Computed values

Formula, Space group, Case, Method, Remark, net magnetic moment μ [μ_B/atom]
CoPd5, R32, -, LAK, -, 0.60
PbCoS2, P4/nmm, spins antiparallel between neighbouring (110) planes, AM05, doubtful, 0.00
OsTlI6, R-3m, -, GGA-PBEsol, -, 0.00
FeTi2Si2, P4/mbm, "biaxial ε∥ = +1.5%, (100) plane", GGA-PBEsol, -, 0.14
CsNpCuS3, Cmcm, +3% uniaxial strain along [010], LDA, -, 0.50
BaGdFe4O7, I-4, -, GGA-PBEsol, -, 1.85
Nb2Co, P-3m1, "biaxial ε∥ = -1%, (0001) plane", r²SCAN, -, 0.43
rutile VO2, -, [001]–[100] shear strain: +4.5%, LDA, -, 0.33